Computed values

amorphous InGaZnO4 generated with a cooling rate of 270 K/ps, In atom (with a share of the trapped electrons; neighbours O at 2.08, 2.11 and 2.21 Å; nearest metal Ga at 2.74 Å; 1.24 Å from the defect) at an O vacancy (charge 0; the missing O was bonded to 1 In, 2 Ga and 1 Zn; nearest metals In at 1.2 Å, Ga at 1.7 Å, Ga at 2.3 Å, Zn at 2.6 Å and In at 3.6 Å) by LAK on r²SCAN geometries (remark: such values missed their lab check, which had only other elements; a learned potential made the glass) => quadrupole coupling C_Q of ¹¹⁵In 316 MHz, field-gradient asymmetry η 0.49
dissociation of adsorbed SiH4 into adsorbed SiH3 and H on F-precovered Mo(110) (7.1 F atoms per nm²), surface cell area 1.12 nm² by harmonic transition-state theory on RPBE//rev-vdW-DF2 (remark: the layer rearranges into a higher form than its reference, and a lower one may exist; an adsorbed state may be short-lived; it may split as it lands) => log10 of the forward rate constant in s⁻¹ (200 °C) 12.7, log10 of the forward rate constant in s⁻¹ (300 °C) 12.7, log10 of the forward rate constant in s⁻¹ (400 °C) 12.8
reaction C2H3Cl(g) + e⁻ → C2H3⁺(g) + Cl(g) + 2e⁻, parent molecule: chloroethylene by PBE0-D3(BJ)//ωB97X-D3(BJ) => thermochemical threshold energy at 0 K 12.73 eV
amorphous Al2O3 film on a monolayer of WSe2, O atom (bonded to 4 Al at 1.78 to 2.05 Å; 3.1 Å into the amorphous Al2O3 from the interface) in a stack by HSE06 ΔSCF on HSE06+D3(BJ) geometries (remark: atoms' shifts narrowly missed their lab check; one small model of the interface) => core-level O 1s binding-energy shift (relative to the mean line inside the amorphous Al2O3) -0.52 eV
bixbyite In2O3 (Ia-3, #206), interstitial Ga (Ga_i) diffusion, path: the lowest for long-range travel, charge +3 by GGA-PBEsol (remark: not checked against measurements) => migration barrier 0.94 eV
In-Ga-Zn oxide (amorphous, 4:2:3 metal atomic ratio), O atom (bonded to 2 In and 2 Zn; 2.70 Å from the defect) at interstitial H (charge -1; as H on metal; nearest metals Zn at 1.6 Å, Zn at 2.0 Å, Ga at 2.5 Å, In at 3.2 Å and In at 3.2 Å) by HSE06 on r²SCAN geometries (remark: such values missed their lab check; a learned potential made the glass; usually not the lowest form at this charge) => quadrupole coupling C_Q of ¹⁷O 2.93 MHz
c-Si, defect pair of a substitutional C dopant and a substitutional As dopant (CSi–AsSi), minimum-energy configuration at every charge state by DD-r²SCAN => relaxation volume (charge -1, Fermi level at the valence band top) -16.3 Å³, relaxation volume (charge -1, Fermi level at the conduction band bottom) -13.6 Å³, slope of the formation energy with tensile biaxial strain in the (001) plane (charge -1, Fermi level at the valence band top) 127 meV/%, slope of the formation energy with tensile strain under uniaxial stress along [110] (charge -1, Fermi level at the valence band top, minimum over orientations) -15 meV/%, slope of the formation energy with tensile strain under uniaxial stress along [110] (charge -1, Fermi level at the valence band top, maximum over orientations) 134 meV/%
TiSi2 (Fddd, #70), Au replacing Ti (AuTi), rich limits from the elemental reference phases or the onset of spontaneous vacancy formation, neglecting secondary compound phases by optB86b-vdW on r²SCAN geometries (remark: not checked against measurements) => solution energy (Ti-rich, Au from bulk Au) 2.96 eV, solution energy (Si-rich, Au from bulk Au) 1.30 eV
bare Ru(0001), reaction AlMe3 → AlCH3* + CH3* + CH3* (in which further bonds part too; AlMe3 = trimethylaluminium), 1.01 nm² cell, gas at 10 Pa by transition-state theory on optB88-vdW//r²SCAN+rVV10 (remark: r2SCAN+rVV10 missed its lab check on sticking probabilities; an upper limit; no saddle was found) => log10 of the reaction probability per collision (250 °C) 0.0
monoclinic P21/c HfO2 co-doped with Sc (3.12%) and Nb (3.12%) on the cation sublattice, zero stress, one Hf30ScNbO64 special quasirandom structure (SQS) by r²SCAN => mean static permittivity (at fixed strain) 18.1, lowest principal static permittivity (at fixed strain) 14.8, middle principal static permittivity (at fixed strain) 18.8, highest principal static permittivity (at fixed strain) 20.6
In4AsP3 (P-43m, #215), C at an interstitial site (C_i), chemically ordered alloy by r²SCAN+rVV10 with HSE06 band edges (remark: a lower state may be missing) => transition level above valence band (+1/0) 0.54 eV, transition level below conduction band (+1/0) 0.60 eV
the aqueous cleavage of the Si-O bond of Si(OH)3-OH by H3PO4 with H3O⁺, 3 further explicit waters, etchant at 1 mol/L, its parts already together, associative path by B3LYP-D4/C-PCM (remark: this method missed its lab check) => Gibbs energy rise at 25 °C (between the two points that set ωB97M-V's barrier) 37.0 kJ/mol
COOH adsorbed on Ir(111) by r²SCAN+rVV10//rev-vdW-DF2 (remark: the same calculation in rev-vdW-DF2 missed its lab check) => formation energy (against H2O(g), CH4(g) and H2(g)) 1.05 eV
Cu(111)-supported W5 cluster, most stable structure located, not reacted with the substrate by GGA-PBEsol (remark: the same calculation in r2SCAN+rVV10 missed its lab check; rests on an intact structure that is metastable against reacting with the surface) => energy to detach one atom as an isolated adatom 3.38 eV
the gas-phase dissociative electron attachment e⁻ + Sn(O2CH) → Sn + O2CH⁻ by PBE0-D3(BJ)//ωB97X-D3(BJ) (remark: not checked against measurements; an atom's spin-orbit lowering may be too small) => thermochemical threshold energy at 0 K 0.65 eV
CoSi2 (Fm-3m, #225), fluorite structure, [100] tension at a constant hydrostatic pressure of 8 GPa, other stress components relaxed, stress and strain relative to the hydrostatic state by r²SCAN (remark: run without spin, though a magnetic state lies lower at the highest stress; past the first instability in r2SCAN) => distance between the Si-Si neighbours that the load stretches most (at 15% tensile strain) 3.017 Å, distance between the Si-Si neighbours that the load stretches most (at 17.5% tensile strain) 3.083 Å, distance between the Si-Si neighbours that the load stretches most (at 20% tensile strain) 3.148 Å, distance between the Si-Si neighbours that the load stretches most (at 22.5% tensile strain) 3.214 Å, distance between the Si-Si neighbours that the load stretches most (at 25% tensile strain) 3.280 Å, distance between the Si-Si neighbours that the load stretches most (at 27.5% tensile strain) 3.345 Å
gaseous Ir(CO)(PMe3), name: carbonyl(trimethylphosphine)iridium by B2GP-PLYP-D3(BJ)//ωB97X-D3(BJ) (remark: not checked against measurements) => vertical ionization energy 7.40 eV, anion vertical detachment energy 2.02 eV
CH3 adsorbate on W(110) by optB88-vdW//rev-vdW-DF2 (remark: the same calculation in rev-vdW-DF2 missed its lab check on binding energies) => harmonic free energy of adsorption at 10 Pa (200 °C) -1.34 eV, harmonic free energy of adsorption at 10 Pa (300 °C) -1.09 eV, harmonic free energy of adsorption at 10 Pa (400 °C) -0.84 eV
gas-phase reaction Ru(NH2)2⁻ → Ru(NH2) + NH2⁻ by ωB97M-V//ωB97X-D3(BJ) (remark: not checked against measurements; a structure keeps a stray imaginary mode) => dissociation energy at 0 K 3.60 eV
Ta(CH3) adsorbed on the Si-terminated TaSi2(10-12) surface by rev-vdW-DF2 (remark: this method missed its lab check) => formation energy (against Ta(s), CH4(g) and H2(g)) 0.50 eV
gaseous MoH⁻, quintet, anion of: molybdenum monohydride by r²SCAN-D4//ωB97X-D3(BJ) (remark: a ground state's spin is unsure) => electronic energy of the septet relative to the quintet -0.05 eV
Gd–Sc co-doped polar o-phase ZrO2 (Pca2_1) with Gd on 3.12% and Sc on 3.12% of cation sites, compensated by vacancies on 1.56% of O sites, 0 GPa, Zr30GdScO63 quasirandom supercell, single configuration, single domain, 1-axis on the long axis, 3-axis on the polarization vector as defined from cubic fluorite by r²SCAN (remark: not checked against measurements) => piezoelectric constant e33 -1.30 C/m², piezoelectric constant e31 -1.61 C/m², piezoelectric constant e32 -1.65 C/m², piezoelectric constant e15 -0.25 C/m², piezoelectric constant e24 0.74 C/m²
reaction NbHCp2* → NbCp2* + H* on Si-terminated NbSi2(10-12) by r²SCAN+rVV10//rev-vdW-DF2 (remark: the same calculation in rev-vdW-DF2 missed its lab check; the surface itself rearranges; the barrier may be far too high, as the path may not begin at the reactant's lowest pose) => activation barrier from the adsorbed reactant 0.88 eV
the reaction Rh(cyclo[C(CHCH3)CHCHCHCH])(cod)* → Rh(cod)* + cyclo[C(CHCH3)CHCHCHCH]* on Rh(111), cod: 1,5-cyclooctadiene by rev-vdW-DF2 (remark: this method missed its lab check) => activation barrier from the adsorbed reactant 0.05 eV